DFT results

crystal; space group; system; functional; remark; surface energy per unit area [J/m2]
Ac2Ti3O9; P-3m1; (10-10) surface; r2SCAN; may be polar; 2.0
HgBeTe₂; I-42d; (103) surface; r2SCAN+rVV10; -; 0.5